At the DFT-r2SCAN level, α-GaO(OH) in Pnma (at 600 K) shows a cubic force at classical thermal amplitudes (% of harmonic) of 23, a % of heat-carrying phonon scattering from 4ph processes of 8 and an off-diagonal contribution to lattice thermal conductivity in percent of 11.
According to DFT-r2SCAN, A15 Mo3Pt in Pm-3n (at 600 K) has a cubic force at classical thermal amplitudes (% of harmonic) of 20, a % of heat-carrying phonon scattering from 4ph processes of 8 and an off-diagonal contribution to lattice thermal conductivity in percent of 9.